[ωB97X-D3(BJ)] the gas-phase ligand exchange Ir(C2H4)2Cp + AlH3 → IrH(C2H4)2 + AlH2Cp: Ir–C bond distance (reacting bond, first reactant) = 2.19 Å, Mayer bond index for the Ir-C bond that reacts in the first reactant = 1.98, q_Hirshfeld(Ir) in the first reactant = 0.20 e, Al–H bond length (reacting bond, second reactant) = 1.59 Å, MBO(Al–H) for the reacting bond in the second reactant = 0.95, Hirshfeld (stockholder) charge of aluminum in the second reactant = 0.49 e
[ωB97X-D3(BJ)] reactant complex of the gas-phase protolysis Ir(EtCp)(cod) + CH3OH → Ir(CH3O)(cod) + EtCpH, singlet; EtCpH: 1-ethylcyclopentadiene, cod: 1,5-cyclooctadiene: distance between the Ir and C atoms whose bond is broken in the reaction = 2.19 Å, Ir–C Mayer BO (bond cleaved in the reaction) = 1.98, distance between the H and O atoms whose bond is broken in the reaction = 0.97 Å, H–O Mayer BO (bond cleaved in the reaction) = 0.90, Ir-O bond distance (bond that forms during the reaction) = 3.61 Å, Mayer bond order for the iridium–oxygen bond established in the course of the reaction = 0.03
[PBE0-D3(BJ)] gaseous Ir(CO)3(NO): distance from the central Ir to the ligand C atom = 1.926 Å, distance from the central Ir to the ligand N atom = 1.780 Å, intrinsic atomic orbital partial charge on the central iridium = 0.84 e, net atomic charge of the central iridium atom by Bader partitioning = 0.72 e
[ωB97X-D3(BJ)] activated complex in the gas-phase protolytic reaction between Ir(CH₂CHCH₂)(CO)₃ and HCOOH that yields Ir(HCOO)(CO)₃ and CH₃CHCH₂, on the S = 0 spin surface: length of the breaking Ir–C bond = 2.23 Å, Mayer bond order of the breaking Ir–C bond = 0.68, length of the breaking H–O bond = 1.36 Å, Mayer bond order of the breaking H–O bond = 0.33, incipient Ir–O bond distance = 2.41 Å, Mayer's bond order for the nascent iridium-oxygen bond = 0.18
[ωB97X-D3(BJ)] transition state of the gas-phase protolysis Ir(EtCp)(chd) + HCl → Ir(chd)Cl + EtCpH, singlet path; EtCpH: 1-ethylcyclopentadiene, chd: 1,3-cyclohexadiene: length of the breaking Ir–C bond = 2.21 Å, Mayer bond order of the breaking Ir–C bond = 1.81, length of the breaking H–Cl bond = 2.05 Å, Mayer bond order of the breaking H–Cl bond = 0.21, incipient Ir–Cl bond distance = 3.43 Å, Mayer's bond order for the nascent iridium-chlorine bond = 0.18